Calculated properties

compound & case & theory & remark & Δφ (electrostatic potential in vacuum, above minus below) [mV] \\
\hline
PtSSe on ZrS2 with the S plane at the interface (S-Pt-Se upward), midway between AbC AbC and AbC BcA stacking & sites lettered from the bottom, anions in capitals, strained to a common lattice & optB86b-vdW & not checked against measurements & 704.1 \\